Within r2SCAN ΔSCF on r2SCAN+rVV10 geometries, a surface Ru atom (bonded to 6 Al and 4 Ru, and to 2 C of the adsorbate; 0.2 Å above the adsorbate-free surface's top heavy atom) beside intact adsorbed NiCp2 on clean RuAl(110) slab (adsorption density 1.00 nm⁻²) (remark: its lab check passed, but had no case like this; partly dissociated, with a bond stretched by over 18%) is found to have an E$_B$(Ru 3d5/2) − E$_B$(substrate Ru 3d5/2) of 0.28 eV, a Ru 3d5/2 BE shift from the substrate line (initial-state part only) of 0.37 eV and a screening component of the substrate-referenced ruthenium 3d5/2 binding-energy shift of -0.09 eV.